Simulation summary

crystal & space group & case & theory & remark & result \\
\hline
Heusler LuCu$_{2}$In & Fm$\bar{3}$m & - & r2SCAN+SOC + Boltzmann transport & the same calculation in r2SCAN missed its lab check & phonon contribution to the electrical resistivity at 295 K 14.2 μΩ-cm; phonon contribution to the electrical resistivity at 373 K 18.0 μΩ-cm; phonon contribution to the electrical resistivity at 673 K 31.9 μΩ-cm \\
rock-salt ScP & - & - & RPBE + Boltzmann transport with electron-phonon scattering & the same calculation in r2SCAN missed its lab check & phonon contribution to the electrical resistivity at 295 K 16.2 μΩ-cm; electron mean free path λ at 295 K, from the ρλ product and the phonon-limited resistivity 27.1 nm \\
B19 AuCd & Pmma & axes b < a < c & r2SCAN + Boltzmann transport with electron-phonon scattering & this method missed its lab check & electron-phonon resistivity at 295 K along [100] 6.84 μΩ-cm; ρ$_{ph}$ along the b axis at 295 K 8.28 μΩ-cm; ρ$_{c}$(295 K), phonon-limited 8.13 μΩ-cm; electron-phonon resistivity ρ$_{e}$-ph at 295 K (inverse of the orientationally averaged conductivity) 7.69 μΩ-cm; electron mean free path λ at 295 K, from the ρλ product and the phonon-limited resistivity 12.1 nm \\
Ni$_{2}$In$_{3}$ & P$\bar{3}$m1 & - & RPBE + Boltzmann transport & the same calculation in r2SCAN missed its lab check & electron-phonon resistivity at 295 K along [100] 8.33 μΩ-cm; ρ$_{c}$(295 K), phonon-limited 12.5 μΩ-cm; direction-averaged phonon-limited resistivity at 295 K 9.38 μΩ-cm \\
rock-salt YAs & Fm-3m & - & RPBE + Boltzmann transport with electron-phonon scattering & the same calculation in r2SCAN missed its lab check & phonon contribution to the electrical resistivity at 295 K 30.7 μΩ-cm; electron mean free path λ at 295 K, from the ρλ product and the phonon-limited resistivity 24.4 nm \\
Ti$_{2}$Rh & I4/mmm & - & r2SCAN + Boltzmann transport with electron-phonon scattering & this method missed its lab check & electron-phonon resistivity at 295 K along [100] 8.08 μΩ-cm; ρ$_{c}$(295 K), phonon-limited 15.8 μΩ-cm; electron-phonon resistivity ρ$_{e}$-ph at 295 K (inverse of the orientationally averaged conductivity) 9.65 μΩ-cm; electron mean free path λ at 295 K, from the ρλ product and the phonon-limited resistivity 15.3 nm \\
Li$_{2}$PdGa & F$\bar{4}$3m & - & r2SCAN + Boltzmann transport with electron-phonon scattering & this method missed its lab check & phonon contribution to the electrical resistivity at 295 K 8.66 μΩ-cm; electron mean free path λ at 295 K, from the ρλ product and the phonon-limited resistivity 9.54 nm \\
B2 ScZn & Pm-3m & - & r2SCAN + Boltzmann transport with electron-phonon scattering & this method missed its lab check & phonon contribution to the electrical resistivity at 295 K 20.2 μΩ-cm; electron mean free path λ at 295 K, from the ρλ product and the phonon-limited resistivity 5.25 nm \\
Na & Im$\bar{3}$m & - & r2SCAN + Boltzmann transport with electron-phonon scattering & - & phonon contribution to the electrical resistivity at 295 K 2.96 μΩ-cm; electron mean free path λ at 295 K, from the ρλ product and the phonon-limited resistivity 48.2 nm \\
B20 RhSi & P2$_{1}$3 & - & r2SCAN + Boltzmann transport with electron-phonon scattering & this method missed its lab check & phonon contribution to the electrical resistivity at 295 K 64.3 μΩ-cm; electron mean free path λ at 295 K, from the ρλ product and the phonon-limited resistivity 11.9 nm \\
Al$_{3}$Ir & P6$_{3}$/mmc & - & r2SCAN+SOC + Boltzmann transport & the same calculation in r2SCAN missed its lab check; the lattice has imaginary phonons at 295 K in one or more functionals & electron-phonon resistivity at 295 K along [100] 28.7 μΩ-cm; ρ$_{c}$(295 K), phonon-limited 34.3 μΩ-cm; direction-averaged phonon-limited resistivity at 295 K 30.3 μΩ-cm \\
LuOs2 & P63/mmc & - & RPBE + Boltzmann transport & the same calculation in r2SCAN missed its lab check; the mean free path is too short for Boltzmann transport to be reliable & electron-phonon resistivity at 295 K along [100] 115 μΩ-cm; ρ$_{c}$(295 K), phonon-limited 45.2 μΩ-cm; direction-averaged phonon-limited resistivity at 295 K 76.0 μΩ-cm \\
MnP-type PdSi & - & - & r2SCAN+SOC + Boltzmann transport & the same calculation in r2SCAN missed its lab check & electron-phonon resistivity at 295 K along [100] 12.3 μΩ-cm; ρ$_{ph}$ along the b axis at 295 K 17.6 μΩ-cm; ρ$_{c}$(295 K), phonon-limited 16.4 μΩ-cm; direction-averaged phonon-limited resistivity at 295 K 15.1 μΩ-cm \\
B2 ScRu & Pm-3m & - & RPBE + Boltzmann transport with electron-phonon scattering & the same calculation in r2SCAN missed its lab check & phonon contribution to the electrical resistivity at 295 K 8.58 μΩ-cm; electron mean free path λ at 295 K, from the ρλ product and the phonon-limited resistivity 7.49 nm \\
D022 Al$_{3}$Ti & I4/mmm & - & r2SCAN + Boltzmann transport with electron-phonon scattering & this method missed its lab check & electron-phonon resistivity at 295 K along [100] 9.16 μΩ-cm; ρ$_{c}$(295 K), phonon-limited 9.95 μΩ-cm; electron-phonon resistivity ρ$_{e}$-ph at 295 K (inverse of the orientationally averaged conductivity) 9.41 μΩ-cm; electron mean free path λ at 295 K, from the ρλ product and the phonon-limited resistivity 15.2 nm \\
Li$_{2}$PtIn & F$\bar{4}$3m & - & r2SCAN+SOC + Boltzmann transport & the same calculation in r2SCAN missed its lab check & phonon contribution to the electrical resistivity at 295 K 9.42 μΩ-cm; phonon contribution to the electrical resistivity at 373 K 12.1 μΩ-cm; phonon contribution to the electrical resistivity at 673 K 22.4 μΩ-cm \\
γ-TiH & P4$_{2}$/mmc & - & r2SCAN + Boltzmann transport with electron-phonon scattering & this method missed its lab check; the lattice has imaginary phonons at 295 K in one or more functionals; may not be converged & electron-phonon resistivity at 295 K along [100] 53.1 μΩ-cm; ρ$_{c}$(295 K), phonon-limited 16.8 μΩ-cm; electron-phonon resistivity ρ$_{e}$-ph at 295 K (inverse of the orientationally averaged conductivity) 30.8 μΩ-cm; electron mean free path λ at 295 K, from the ρλ product and the phonon-limited resistivity 4.78 nm \\
HgCd$_{2}$ & I4/mmm & - & RPBE + Boltzmann transport with electron-phonon scattering & the same calculation in r2SCAN missed its lab check; the phonons aren't converged & electron-phonon resistivity at 295 K along [100] 26.0 μΩ-cm; ρ$_{c}$(295 K), phonon-limited 17.5 μΩ-cm; electron-phonon resistivity ρ$_{e}$-ph at 295 K (inverse of the orientationally averaged conductivity) 22.4 μΩ-cm; electron mean free path λ at 295 K, from the ρλ product and the phonon-limited resistivity 5.08 nm \\
bcc Ba & - & - & RPBE + Boltzmann transport with electron-phonon scattering & the structure isn't fully relaxed & phonon contribution to the electrical resistivity at 295 K 28.6 μΩ-cm; electron mean free path λ at 295 K, from the ρλ product and the phonon-limited resistivity 10.1 nm \\
LiPdIn$_{2}$ & Fm$\bar{3}$m & - & r2SCAN + Boltzmann transport & this method missed its lab check & phonon contribution to the electrical resistivity at 295 K 9.55 μΩ-cm; phonon contribution to the electrical resistivity at 373 K 12.1 μΩ-cm; phonon contribution to the electrical resistivity at 673 K 22.0 μΩ-cm \\
beta′-AuZn & - & - & r2SCAN + Boltzmann transport & this method missed its lab check; the phonons aren't converged; the lattice has imaginary phonons at 295 K in one or more functionals & phonon contribution to the electrical resistivity at 295 K 10.5 μΩ-cm; phonon contribution to the electrical resistivity at 373 K 13.3 μΩ-cm; phonon contribution to the electrical resistivity at 673 K 23.9 μΩ-cm \\
L10 TiGa & - & - & RPBE + Boltzmann transport & the same calculation in r2SCAN missed its lab check & electron-phonon resistivity at 295 K along [100] 13.9 μΩ-cm; ρ$_{c}$(295 K), phonon-limited 31.0 μΩ-cm; direction-averaged phonon-limited resistivity at 295 K 17.0 μΩ-cm \\
Ti$_{2}$GaC MAX phase & P6$_{3}$/mmc & - & r2SCAN + Boltzmann transport with electron-phonon scattering & this method missed its lab check & electron-phonon resistivity at 295 K along [100] 10.6 μΩ-cm; ρ$_{c}$(295 K), phonon-limited 52.6 μΩ-cm; electron-phonon resistivity ρ$_{e}$-ph at 295 K (inverse of the orientationally averaged conductivity) 14.4 μΩ-cm; electron mean free path λ at 295 K, from the ρλ product and the phonon-limited resistivity 11.2 nm \\
CaCu$_{4}$In & F$\bar{4}$3m & - & PBEsol + Boltzmann transport & the same calculation in r2SCAN missed its lab check & phonon contribution to the electrical resistivity at 295 K 13.3 μΩ-cm; phonon contribution to the electrical resistivity at 373 K 17.0 μΩ-cm; phonon contribution to the electrical resistivity at 673 K 31.3 μΩ-cm \\